Computed values

Crystal & Symmetry & Case & Functional & Remark & Result \\
\hline
hydroxylated m-HfO₂(1̄11) with 2.3 terminal and 2.3 bridging OH per nm² & - & reaction O-H* + O-SiH3* → (O)2SiH2* + H2 (later ligand exchange; following O-H* + SiH3(NiPr2) → O-SiH3* + HNiPr2; the grafted Si is bonded to two O of the surface), 1.31 nm² cell & r2SCAN+rVV10 & the saddle covers only a later part of the step & computed electronic gap of the thin slab model with its surface states in the TS structure 4.57 eV \\
InGaZnO₄ (IGZO) & P2/m & W–vacancy complex (W_In–Vac_Zn), Ga and Zn ordered in rows, charge 0, spin 1/2, on the In site with 6 O at a mean 2.19 Å, about C1 symmetry, nucleus: In with 6 O at 2.16 to 2.21 Å, 3.48 Å from the atom with the most spin & HSE06 & sensitive to the k-mesh; rough, as it's sensitive to the k-mesh; the isotropic part lacks core polarization & ¹¹⁵In isotropic hyperfine constant 114 MHz; ¹¹⁵In anisotropic HF coupling A_aniso (A∥ = A_iso + 2A_aniso) 1.87 MHz \\